DFT results

We ran DFT (PBEsol) on FeAgAs (No. 129) and found that its formation enthalpy is 0.0 eV per atom.
When La4TeS3O4 (No. 8) is calculated with MACE-MPA-0 (machine-learned potential), the formation enthalpy is -2.7 eV per atom.
When a nanosheet of Mo2WS6 (No. 8) (1 layer) is calculated with PBE+D3(BJ), the formation enthalpy is -0.9 eV per atom.
When Na2Rb3CsO6 (No. 25) is calculated with r2SCAN meta-GGA, the formation enthalpy is -1.1 eV per atom.
When InS (P63/mmc) is calculated with SevenNet-l3i5 (machine-learned potential) (remark: doubtful: it includes the strain energy of another functional's geometry), the formation enthalpy is -0.5 eV per atom. Measurements on InS (Pnnm) find a formation enthalpy of -138.1 kJ/mol (298.15 K).
We ran r2SCAN meta-GGA on Al2InGa2P3As2 (Cm) (remark: doubtful: it includes the strain energy of another functional's geometry) and found that its formation enthalpy is -0.5 eV per atom.
We ran PBEsol+D3 on β-NaFeO2-type magnesium silicon nitride (remark: doubtful: it includes the strain energy of another functional's geometry) and found that its formation enthalpy is -1.3 eV per atom.
We ran r2SCAN meta-GGA on defect chalcopyrite cadmium indium selenide and found that its formation enthalpy is -0.7 eV per atom.